Compound & Space group & System & Functional & Remark & Density of states within about 0.2 eV of the Fermi level [states/eV per atom] \\
\hline
Cu3 Sn1(0001) surface & P6$_{3}$/mmc & 6.4 Å thick & MS2 & doubtful & 0.399 \\
Lu(0001) surface & P6$_{3}$/mmc & 10.7 Å thick & r2SCAN+SOC & - & 2.087 \\
TaW2 & Fmmm & (010) surface, 6.9 Å film & PBE & - & 0.928 \\
beta-AgMgSb(100) surface & P4/nmm & 11.1 Å thick & PBE & - & 0.164 \\
In1 P1 & - & slab model of the (110) surface, thickness ≈ 8 Å & PBEsol & - & 0.342 \\
Al2 Co1 Ir1(110) surface & Fm$\bar{3}$m & 4.1 Å thick & PBEsol & - & 1.191 \\
WC-type MoP(11$\bar{2}$0) surface & - & 8.0 Å thick & PBE & - & 0.929 \\
Al1 As1 & - & slab model of the (001) surface, t ≈ 8 Å, outermost Al atoms replaced with B & PBEsol & - & 0.546 \\